compound, system, functional, remark, result
"otherwise clean Si(001)-2×1, with its top three layers of Ge", "reaction Cl* + H* → HCl(g) (recombinative desorption) at the two atoms of one dimer (Ge-Cl and Ge-H), surface cell area 2.36 nm²", r2SCAN+rVV10, -, ZPVE correction to the activation barrier -0.06 eV; zero-point vibrational energy (ZPVE) correction to the reaction energy for forming the separated products -0.06 eV
a-SiO₂ with 4.1 Si-CH₃ groups/nm², "etch step (*O)2Si(CH3)2 + HF(g) + H2O(g) → (*O)2SiF(CH3) + CH4(g) + H2O(g) (HF replacing CH3, with H2O as the proton's relay), site: Si, initial bonds: O 1.64 Å, O 1.65 Å, C 1.84 Å, C 1.85 Å, bond broken: 1.85 Å, cell area: 1.45 nm²", r2SCAN+rVV10, one patch of a glass that a learned potential made; one site of one small amorphous model, "ΔE_ZPE, adsorbed reactant to TS -0.05 eV; ZPE correction to the transition-state energy relative to the separated reactants 0.12 eV; zero-point energy correction to the co-adsorption energy of the two reactant molecules 0.17 eV"
otherwise clean Si(001)-2×1 at ε∥ = −1.5%, "reaction SiH2Cl* → SiH2* + Cl* (decomposition of an adsorbed fragment; the group's Cl moves to a surface Si atom that is three or more bonds from its site, and its Si atom bonds to a surface Si atom that is two bonds from its site) at the two atoms of one dimer (Si-SiH2Cl and Si-Cl), surface cell area 2.29 nm²", r2SCAN+rVV10, -, ZPVE correction to the activation barrier -0.01 eV
otherwise clean Si₀.₇₅Ge₀.₂₅(001)-(2×1), "reaction Cl* + H* → HCl(g) (recombinative desorption) at the two atoms of one dimer (Si-Cl and Si-H), surface cell area 2.41 nm²", r2SCAN+rVV10, one random arrangement of the alloy; the saddle may be that of another motion; the surface rearranged as it relaxed, ZPVE correction to the activation barrier -0.05 eV
clean InAs(110), "reaction P (adatom) + As (top layer) → P (top layer) + As (adatom) (an adatom's exchange into the top layer), 1.57 nm² cell", r2SCAN+rVV10, -, ZPVE correction to the activation barrier 0.00 eV; difference in zero-point energy between products and reactants (products minus reactants) 0.00 eV
Ge(111) whose top-layer Ge atoms each carry one Cl, "etch step H(g) → H (on its neighbour Ge), with none of the surface's bonds parted (the first reaction of H• near the Ge-Ge back bond of (*Ge)3GeCl), surface unit cell of 1.25 nm²", r2SCAN+rVV10, the saddle may be that of another motion, "ZPE(TS) − ZPE(adsorbed state) 0.01 eV; zero-point energy correction to the transition-state energy, relative to the separated reactants 0.04 eV"
"hydrogen-covered Si(001)-(2×1) surface, apart from the reaction site, with one phosphorus atom directly underneath that site", "reaction SiH2Cl2(g) → SiH2Cl* + Cl* (dissociative adsorption) at the two atoms of one dimer (bare Si and bare Si), surface cell area 2.36 nm²", r2SCAN+rVV10, -, "change in activation energy on including ZPE, with the adsorbed state as the initial state -0.01 eV; zero-point energy correction to the transition-state energy relative to the separated reactants 0.00 eV; ZPE contribution to the adsorption energy of the precursor state before reaction 0.01 eV; ZPE(product) − ZPE(separated reactants) 0.02 eV"
hydroxylated α-Al₂O₃(0001) surface (15.3 bridging OH nm⁻²), "reaction O-AlMe2* + H2O → O-AlMe(OH)* + CH4 (co-reactant's ligand exchange; following O-H* + AlMe3 → O-AlMe2* + CH4; the grafted Al is bonded to one O and one OH of the surface), surface cell area 1.37 nm²", r2SCAN+rVV10, -, "change in activation energy on including ZPE, with the adsorbed state as the initial state -0.07 eV; zero-point energy correction to the transition-state energy relative to the separated reactants 0.02 eV; ZPE contribution to the adsorption energy of the precursor state before reaction 0.09 eV; zero-point vibrational energy (ZPVE) correction to the reaction energy between separated reactants and separated products 0.07 eV"
Si(001)-(2×1):Cl with a single C atom directly beneath the reaction site, "reaction GeH4(g) + Cl* → H* + GeH3Cl(g) (exchange with a surface group; the two bonds swap partners) at a surface Si atom, surface cell area 2.36 nm²", r2SCAN+rVV10, -, "change in activation energy on including ZPE, with the adsorbed state as the initial state 0.01 eV; zero-point energy correction to the transition-state energy relative to the separated reactants 0.03 eV; ZPE contribution to the adsorption energy of the precursor state before reaction 0.02 eV; zero-point vibrational energy (ZPVE) correction to the reaction energy between separated reactants and separated products 0.04 eV"
Ir(111) + 3.9 F nm⁻² (terrace), "etch step *IrF3 + *F → IrF4(g) (the Ir is an adatom, and takes F from the terrace), surface unit cell of 1.02 nm²", r2SCAN+rVV10, a structure isn't fully relaxed, zero-point vibrational energy correction to the activation barrier -0.02 eV
amorphous InGaZnO₄ surface with an OH density of 6.9 nm⁻², "etch step *In + *OH + HF(g) + H2O(g) → *In-F + H2O(g) + H2O(g) (HF turning OH into H2O, with H2O as the proton's relay, with its F going to In), surface unit cell of 1.16 nm²", r2SCAN+rVV10, "one patch of a glass that a learned potential made; the saddle covers only a later part of the step; the surface is metastable, as it has a lower form", "ZPE(TS) − ZPE(adsorbed state) 0.03 eV; zero-point energy correction to the transition-state energy, relative to the separated reactants 0.21 eV"
Nb(110) with 4.9 Cl per nm² on its terrace, "etch step *NbCl3 + *Cl → NbCl4(g) (the Nb is an adatom, and takes Cl from the terrace), 1.23 nm² cell", r2SCAN+rVV10, -, zero-point vibrational energy correction to the activation barrier -0.02 eV